First-principles data

Calculations on the reaction [C5H7N2]* + Ru(tmm)(CO)3 → [C5H7N2]Ru(tmm)(CO)2* + CO (Ru(tmm)(CO)3 = tricarbonyl(trimethylenemethane)ruthenium) at a full inhibitor layer of 1,3-dimethylimidazol-2-ylidene (bound by IMe → C5H7N2* + ½ H2; 3.4 per nm²), less one molecule per cell, on bare Cu(111) slab (in-plane cell area 1.48 nm², pressure of the gas 10 Pa) with transition-state theory on optB88-vdW//r²SCAN+rVV10 (remark: not checked against measurements; from a constrained structure, not a true saddle; with estimated vibrations) yield a lg(k/s⁻¹) for the reaction starting from the adsorbed state, 250 °C of -19.0.
Calculations on the reaction Mo(NtBu)2(NMe2)2 → Mo(NtBu)(NMe2)2* + NtBu* (Mo(NtBu)2(NMe2)2 = bis(tert-butylimido)bis(dimethylamido)molybdenum) at a full inhibitor layer of butanethiol (bound by BuSH → C4H9S* + ½ H2; 6.1 per nm²) on bare W(110) slab (in-plane cell area 1.48 nm², pressure of the gas 10 Pa) with transition-state theory on r²SCAN+rVV10 (remark: not checked against measurements; a surface atom is drawn up, over an unknown barrier; from a constrained structure, not a true saddle; the top may be a constrained point on the way into the layer; with estimated vibrations) yield a log10 of the forward prefactor in s⁻¹ at 250 °C, with the adsorbed state as the initial state of 9.3 and a lg(k/s⁻¹) for the reaction starting from the adsorbed state, 250 °C of -82.8.
With HSE06-D3(BJ)//r²SCAN+rVV10, we obtain for tricarbonyl(trimethylenemethane)ruthenium adsorbed on a full inhibitor layer of 1,3-diisopropylimidazol-2-ylidene (bound by IiPr + H* → C9H17N2*; 0.7 per nm²) on amorphous SiO2 surface bearing 4.1 OH groups per nm² (simulation cell cross-section 1.45 nm²) (remark: not checked against measurements; one patch of a glass that a learned potential made; the slab has a lower form) an energy change on adsorption of the intact molecule (negative if bound) of -0.70 eV.
Calculations on the reaction OH* + toluidine → C7H8N* + H2O (toluidine = p-toluidine) on amorphous HfO2 surface bearing 6.7 OH groups per nm² (in-plane cell area 1.19 nm², pressure of the gas 10 Pa) with transition-state theory on optB88-vdW//r²SCAN+rVV10 (remark: not checked against measurements; one patch of a glass that a learned potential made) yield a base-10 logarithm of the product desorption rate constant in s⁻¹ at 250 °C of 8.6.
Calculations on the reaction RuO4 → RuO4* (between the inhibitors) at a full inhibitor layer of 1-octanethiol (bound by OctSH → C8H17S* + ½ H2; 5.7 per nm²) on bare Ru(0001) slab (in-plane cell area 1.57 nm², pressure of the gas 10 Pa) with transition-state theory on r²SCAN+rVV10 (remark: not checked against measurements; from a constrained structure, not a true saddle; the adsorbed precursor is ionized, so this holds only at about one per cell; the inhibitors move aside, over an unknown barrier; the top may be a constrained point on the way into the layer; with estimated vibrations) yield a log10(net TOF / s⁻¹) at 150 °C, without competing reactions of 1.3, a log10(net TOF / s⁻¹) at 250 °C, without competing reactions of 1.2 and a log10(net TOF / s⁻¹) at 350 °C, without competing reactions of 1.1.
With r²SCAN+rVV10, we obtain for the reaction Ru(CO)3(dmbd·H)* + H2 → Ru(CO)2(dmbd·H)(H2)* + CO on TiN(111), with a full layer of O in the places of the next N, and H on one O in three, carrying the product of O-H* + Ru(dmbd)(CO)3 → O-Ru(CO)3(dmbd·H)* (simulation cell cross-section 0.93 nm²) (remark: not checked against measurements; includes a rearrangement of the surface) an activation energy E_a referenced to the adsorbed state of 0.74 eV.
With RPBE//r²SCAN+rVV10, we obtain for the reaction C8H10N* + H2 → PhNMe2 + H* at a full inhibitor layer of N,N-dimethylaniline (bound by PhNMe2 → C8H10N* + ½ H2; 2.0 per nm²) on bare Mo(110) slab (simulation cell cross-section 1.54 nm²) (remark: r2SCAN+rVV10 missed its lab check on layers' densities and losses) an activation energy E_a referenced to the adsorbed state of 0.73 eV, a transition-state energy referenced to the reactants at infinite separation of 0.78 eV, a highest energy barrier from a minimum lying on the path itself of 1.67 eV, a reaction energy with the products still adsorbed, referenced to the separated reactants of -0.32 eV, a reaction energy from the separated reactants to the separated products of -0.56 eV and an energy required to desorb the gaseous product of -0.24 eV.